First-principles data

We ran r2SCAN meta-GGA on Ni8Sn in I4/mmm and found that its lowest optical phonon at the zone centre (negative if imaginary) is 136.1 cm⁻¹.
When PdAuZn in Cm (-2.25% biaxial strain in the (001) plane) is calculated with PET-OMat-S (machine-learned potential), the lowest optical phonon at the zone centre (negative if imaginary) is 72.07 cm⁻¹.
We ran PET-OMat-S (machine-learned potential) on Zn5S3Te2 in C2 (+3% uniaxial strain along [010]) and found that its lowest optical phonon at the zone centre (negative if imaginary) is 70.22 cm⁻¹.
When Cu2CdGeS4 in I-42m is calculated with r2SCAN meta-GGA, the lowest optical phonon at the zone centre (negative if imaginary) is 60.70 cm⁻¹, the mean lattice thermal conductivity at 300 K is 5.257 W/(m K), the lattice thermal conductivity across the c axis at 300 K is 5.578 W/(m K), the lattice thermal conductivity along the c axis at 300 K is 4.615 W/(m K) and the mean lattice thermal conductivity at 300 K with a single isotope of each element is 5.344 W/(m K).
We ran DFT (PBEsol) on AlCaPt2Sr in Imm2 and found that its lowest optical phonon at the zone centre (negative if imaginary) is 84.81 cm⁻¹.
When InTa3 in Pm-3n (under an applied pressure of 6 GPa) is calculated with MACE-MPA-0 (machine-learned potential), the lowest optical phonon at the zone centre (negative if imaginary) is 24.62 cm⁻¹.
We ran vdW-DF-cx on Au2IrMg3 in P4/mmm and found that its lowest optical phonon at the zone centre (negative if imaginary) is 70.56 cm⁻¹.
When AlAs2In2N in I-4m2 is calculated with r2SCAN meta-GGA, the lowest optical phonon at the zone centre (negative if imaginary) is 72.40 cm⁻¹.
When pyrochlore Sc2Si2O7 in Fd-3m (-3% biaxial strain in the (111) plane, other dimensions held) is calculated with DFT (PBEsol), the lowest optical phonon at the zone centre (negative if imaginary) is 74.12 cm⁻¹, the mean electronic relative permittivity is 4.405, the long-wavelength refractive index (mean over directions) is 2.099 and the birefringence (extraordinary less ordinary index) is 0.006. Experimentally, unstrained Sc2Si2O7 (C2/m) has a refractive index of 1.785 (at 589 nm, middle principal value).
When CuInMg2S4 in I-42m is calculated with PET-MAD-S 1.6 (machine-learned potential), the lowest optical phonon at the zone centre (negative if imaginary) is 84.08 cm⁻¹, the mean lattice thermal conductivity at 300 K is 8.030 W/(m K), the lattice thermal conductivity across the c axis at 300 K is 8.647 W/(m K), the lattice thermal conductivity along the c axis at 300 K is 6.798 W/(m K) and the mean lattice thermal conductivity at 300 K with a single isotope of each element is 8.098 W/(m K).
We ran DFT (PBEsol) on Ca2Ga4Sr in Immm ((001) in-plane biaxial strain of +2.4%) and found that its lowest optical phonon at the zone centre (negative if imaginary) is 62.70 cm⁻¹.
We ran MACE-MPA-0 (machine-learned potential) on Ba4PPt in P2/m and found that its lowest optical phonon at the zone centre (negative if imaginary) is 44.18 cm⁻¹.